LAK gives AuCu3InBi in P-6m2 (remark: doubtful: it includes the strain energy of another functional's geometry) an energy of formation of 0.28 eV/atom. MEAM (force field) predicts that Fe2 Mn1 Ni9 in Cmmm, #65 (-1.5% biaxial strain in the (001) plane) has a volume of 11.1 Å³/atom.